DFT results

We ran PBEsol ΔSCF on HSE06 geometries on an In atom (bonded to 2 O at 2.15 to 2.18 Å and 1 Al at 2.68 Å; 1.3 Å from the defect's centre; 1.1 Å into the amorphous Al2O3 from the interface) at an O vacancy (charge 0; 2.0 Å into the amorphous Al2O3 from the interface) in a stack of amorphous InGaZnO4 with an amorphous Al2O3 overlayer (remark: atoms' shifts narrowly missed their lab check; one small model of the interface; includes a wider rearrangement of the stack; the band offset between the layers probably has the wrong sign) and found that its final-state (screening) part of the In 3d shift (relative to the mean line inside the amorphous InGaZnO4 without the defect) is -0.05 eV.